{"formula": "Pb₃SnTe₃S", "sg": "P4/mmm, No. 123", "xc": "MACE-MPA-0 (machine-learned potential)", "elastic constant C44 [GPa]": 12.11, "highest zone-centre vibration of the computed cell [cm⁻¹]": 202.6, "Poisson's ratio (Hill average)": 0.278, "longitudinal speed of sound in a polycrystal [km/s]": 3.027, "transverse speed of sound in a polycrystal [km/s]": 1.679, "elastic Debye temperature [K]": 173.4}
{"formula": "diamond cubic Si", "sg": "Fd3̄m, No. 227", "case": "(001) facet, 21.8 Å slab, dangling bonds saturated with H", "xc": "DFT (LDA)", "remark": "doubtful: it includes the strain energy of another functional's geometry", "surface energy relative to the bulk and H2 molecules [J/m²]": 0.340}
{"formula": "BaCdSnH₂", "sg": "P3m1, No. 156", "xc": "DFT-PBEsol", "density of states within about 0.4 eV of the Fermi level [states/eV per atom]": 0.052}
{"formula": "LiSi₂N₃", "sg": "Cmc2₁, No. 36", "case": "Ga dopant on a Si site, substitution level 1/12", "xc": "DFT-PBE", "lattice constant a [Å]": 9.316, "lattice constant b [Å]": 5.364, "lattice constant c [Å]": 4.842, "mean distance from the doped site to its 4 nearest neighbours [Å]": 1.914, "change in volume per atom [%]": 1.917}
{"formula": "ordered Ta₀.₅Nb₀.₅P", "sg": "Cm, No. 8", "xc": "PET-OMat-S (machine-learned potential)", "shear modulus (Hill average) [GPa]": 111.7, "Young's modulus (Hill average) [GPa]": 281.7, "Poisson's ratio (Hill average)": 0.261, "longitudinal speed of sound in a polycrystal [km/s]": 6.308, "transverse speed of sound in a polycrystal [km/s]": 3.585, "elastic Debye temperature [K]": 470.4}
{"formula": "Hf₃As₂S₃", "sg": "P6̄2m, No. 189", "case": "(101̄0) facet, film thickness 6.2 Å", "xc": "MACE-MPA-0 (machine-learned potential)", "surface energy [J/m²]": 1.54}
{"formula": "Ga₃PAs₂", "sg": "Imm2, No. 44", "case": "(100) facet, film thickness 7.9 Å", "xc": "HSE03", "electron affinity [eV]": 3.84}
{"formula": "BiSbTe3", "sg": "P2/m", "xc": "PET-MAD-S 1.6+D3(BJ) (machine-learned potential)", "bulk modulus [GPa]": 28}